Crystal	Functional	Remark	Energy change on moving the defect from bulk TiN to the boundary (negative if energetically favourable) [eV]
diffusion of the pair of substitutional F and a vacancy on N sites along the Σ3 (111)[1-10] symmetric tilt grain boundary in rock-salt TiN	RPBE	not checked against measurements	-0.28